{"compound": "Ba2Al3GaO8", "space_group": "P1", "method": "HSE06", "mean electron effective mass [m_e]": 0.43}